With r2SCAN meta-GGA, we obtain for an In atom (bonded to 5 O at 2.06 to 2.24 Å) in amorphous oxide of In and Zn in the atomic ratio 2:1 (pristine, quenched model 4) (remark: such values missed their lab check, which had only other elements; a learned potential made the glass) a ¹¹⁵In NQCC (C_Q) of 346 MHz and a ηQ of 0.30.
Calculations on an In atom (bonded to 5 O; 3.98 Å from the defect) at interstitial H (charge -1; as H on metal; nearest metals In at 1.8 Å, In at 2.2 Å, Ga at 3.0 Å, Zn at 3.6 Å and In at 3.7 Å) in amorphous mixed oxide of indium, gallium and zinc in the atomic proportions 3:2:1 with r2SCAN meta-GGA (remark: such values missed their lab check, which had only other elements; a learned potential made the glass; usually not the lowest form at this charge; includes a lasting rearrangement of the glass) yield a ¹¹⁵In NQCC (C_Q) of 162 MHz and a ηQ of 0.55.
Calculations on an In atom (bonded to 5 O; 3.22 Å from the defect) at an O vacancy holding one H (charge +1; as H on metal; the missing O was bonded to 2 In and 1 Zn; nearest metals Zn at 1.9 Å, In at 2.2 Å, In at 2.5 Å, Zn at 3.2 Å and In at 3.2 Å) in amorphous oxide of In and Zn in the atomic ratio 5:1 with r2SCAN meta-GGA (remark: such values missed their lab check, which had only other elements; a learned potential made the glass) yield a ¹¹⁵In NQCC (C_Q) of 292 MHz and a ηQ of 0.69.
Calculations on an In atom (bonded to 6 O; 3.38 Å from the defect) at an O vacancy holding two H (charge +2; as one H on metal and a hydroxyl; the missing O was bonded to 3 In and 1 Zn; nearest metals In at 2.0 Å, Zn at 2.3 Å, In at 2.4 Å, In at 2.8 Å and Zn at 2.8 Å) in amorphous mixed oxide of indium, gallium and zinc in the atomic proportions 2:1:3 with HSE06 on r2SCAN geometries (remark: such values missed their lab check, which had only other elements; a learned potential made the glass) yield a ¹¹⁵In NQCC (C_Q) of -244 MHz.